Computed values

* 180-degree domain wall lying in (010) in ferroelectric Pca21 ZrO2, with the tetragonal pattern reversed and the polar layers in register, which is locally Pbca, strained across the polar axis by 0% along a and -3% along b: LDA on r2SCAN+rVV10 geometries (remark: not checked against measurements) domain wall energy per unit area -64 mJ/m², domain-wall migration barrier for a one-step move of the whole wall, oxygen crossing the cation plane 149.0 mJ/m²